Simulation summary

According to hybrid DFT (HSE06), Al4N3P in Cm ([010], [100] shear strain component = +1.5%) has a lowest Γ-point phonon frequency excluding acoustic modes (imaginary reported as negative) of 156.0 cm^-1. According to DFT (r2SCAN), Ga6AsP2Sb3 in C2/m has a lowest Γ-point phonon frequency excluding acoustic modes (imaginary reported as negative) of 57.99 cm^-1. According to PET-MAD-S 1.6 (machine-learned potential), MgCdIn4O8 in F-43m has a lowest Γ-point phonon frequency excluding acoustic modes (imaginary reported as negative) of 82.32 cm^-1, an average lattice thermal conductivity at room temperature of 12.27 W m⁻¹ K⁻¹ and an orientation-averaged phonon thermal conductivity at room temperature for isotopically pure material of 12.35 W m⁻¹ K⁻¹. According to MACE-MPA-0 (machine-learned potential), TaPd3 in Pmmn (on the lattice of TaNi3) has a lowest Γ-point phonon frequency excluding acoustic modes (imaginary reported as negative) of 146.7 cm^-1. At the hybrid DFT (HSE06) level, CsRb2TcO4 in I-4 shows a lowest Γ-point phonon frequency excluding acoustic modes (imaginary reported as negative) of 46.69 cm^-1. According to HSE12, LaYCo in Immm has a lowest Γ-point phonon frequency excluding acoustic modes (imaginary reported as negative) of 46.80 cm^-1. According to rVV10, PtSeTe in P-3m1 (under uniaxial strain of -2.25% in the [1-100] direction, other dimensions fixed) has a lowest Γ-point phonon frequency excluding acoustic modes (imaginary reported as negative) of 34.91 cm^-1. At the DFT (r2SCAN) level, InGaAl2Sb4 in P-4m2 (P = 1 GPa) (remark: doubtful: the pseudopotential, basis or grid may have caused an error) shows a lowest Γ-point phonon frequency excluding acoustic modes (imaginary reported as negative) of 41.80 cm^-1. At the DFT (PBEsol) level, Mn2CoSn in F-43m (+2% biaxial strain in the (111) plane) (remark: doubtful) shows a lowest Γ-point phonon frequency excluding acoustic modes (imaginary reported as negative) of 177.0 cm^-1. At the PET-OMat-S (machine-learned potential) level, Lu8Si5C in I-4 (at the lattice parameters of Sc8Si5C) shows a lowest Γ-point phonon frequency excluding acoustic modes (imaginary reported as negative) of 60.37 cm^-1. According to SevenNet-l3i5 (machine-learned potential), MgFePt2 in P4/mmm (+1% biaxial strain in the (001) plane, other dimensions held) (remark: doubtful: it relaxed to a cell whose proportions differ from the given one's by over 8%) has a lowest Γ-point phonon frequency excluding acoustic modes (imaginary reported as negative) of 64.73 cm^-1. According to DFT (PBEsol), LaZnSn2Si in I4mm has a lowest Γ-point phonon frequency excluding acoustic modes (imaginary reported as negative) of 52.36 cm^-1. At the DFT (r2SCAN) level, MgLaNi2Sb2 in P-3m1 shows a lowest Γ-point phonon frequency excluding acoustic modes (imaginary reported as negative) of 74.75 cm^-1. At the rVV10 level, W2OF8 in C2/m (+3.6% isotropic strain within the (001) plane) shows a lowest Γ-point phonon frequency excluding acoustic modes (imaginary reported as negative) of 24.13 cm^-1. At the DFT (r2SCAN) level, GaAl2As2Sb in Imm2 (+3.6% isotropic strain within the (010) plane) shows a lowest Γ-point phonon frequency excluding acoustic modes (imaginary reported as negative) of 79.16 cm^-1, an average lattice thermal conductivity at room temperature of 26.93 W m⁻¹ K⁻¹ and an orientation-averaged phonon thermal conductivity at room temperature for isotopically pure material of 27.42 W m⁻¹ K⁻¹. According to PET-OMat-S (machine-learned potential), Zr4ZnSn in I422 has a lowest Γ-point phonon frequency excluding acoustic modes (imaginary reported as negative) of 61.24 cm^-1. According to PET-OMat-S (machine-learned potential), In7N3Sb4 in R3 has a lowest Γ-point phonon frequency excluding acoustic modes (imaginary reported as negative) of 41.30 cm^-1. According to DFT (PBEsol), Ru2CuAl3 in P4/mmm has a lowest Γ-point phonon frequency excluding acoustic modes (imaginary reported as negative) of 118.1 cm^-1, an ab-plane electron-phonon resistivity at room temperature of 7.281 μΩ·cm, a c-axis resistivity due to electron-phonon scattering at room temperature of 13.01 μΩ·cm and an electronic mean free path ℓ at room temperature of 16.23 nm. At the rVV10 level, H3SBr in R3m (uniaxially strained by +1.5% along [1-100]) shows a lowest Γ-point phonon frequency excluding acoustic modes (imaginary reported as negative) of 118.0 cm^-1. According to DFT (PBEsol), Sc4SnN2Se in P-6m2 has a lowest Γ-point phonon frequency excluding acoustic modes (imaginary reported as negative) of 74.28 cm^-1, an ab-plane electron-phonon resistivity at room temperature of 14.58 μΩ·cm, an electron-phonon coupling constant λ of 0.230 and an electronic mean free path ℓ at room temperature of 9.281 nm. According to PET-OMat-S (machine-learned potential), Sc3HfCu2 in P4/mmm has a lowest Γ-point phonon frequency excluding acoustic modes (imaginary reported as negative) of 77.47 cm^-1. According to DFT (PBEsol), MgZnS2 in Pna21 (+1% biaxial strain in the (001) plane) has a lowest Γ-point phonon frequency excluding acoustic modes (imaginary reported as negative) of 71.70 cm^-1, an ε∞ (isotropic average) of 4.984 and a long-wavelength index of refraction (isotropic average) of 2.232. According to DFT (PBEsol), Sr2Cu2ZrSe5 in C2/m has a lowest Γ-point phonon frequency excluding acoustic modes (imaginary reported as negative) of 47.56 cm^-1. At the DFT (r2SCAN) level, BeMgSn2As4 in I-4 shows a lowest Γ-point phonon frequency excluding acoustic modes (imaginary reported as negative) of 74.11 cm^-1.